Simulation summary

Crystal; Space group; Case; Functional; Result
body-centered cubic rubidium; -; at 6 GPa; r²SCAN; "electronic density of states near the Fermi level (within about 0.2 eV) 0.928 states/eV per atom; ⟨vF⟩ 5.632 10⁵ m/s"
zinc-blende AlAs; F-43m; +1.6% uniaxial strain along [001]; GFN1-xTB (tight binding); lowest zone-centre optic mode frequency (negative when imaginary) 334.4 cm^-1
WMoIrPt; Pmm2; -; r²SCAN; "polycrystalline Poisson's ratio ν (Hill average) 0.262; longitudinal wave speed cL in a polycrystal 5.578 km/s; speed of sound (shear waves, polycrystal) 3.166 km/s; θD from the mean sound velocity 425.2 K"
Ti3CN2; I4/mmm; -; PBEsol; ρ0λ along c 11.46 10⁻¹⁶ Ω m²
AlGa₂P₂As; I4̄m2; -; PET-OMat-S (machine-learned potential); ΔHf -0.45 eV atom⁻¹
Ga₂InP₃; I4̄m2; -; LDA (VWN); computed minimum direct band gap 1.019 eV
SrMg2Sb2; P-3m1; +1% biaxial strain in the (0001) plane; PBEsol; "E(ε) − E(0) 1.612 meV/atom; ⟨σ∥⟩ (tension positive) 0.872 GPa"
CaScGeH; P-6m2; -; r²SCAN; electronic density of states near the Fermi level (within about 0.2 eV) 0.086 states/eV per atom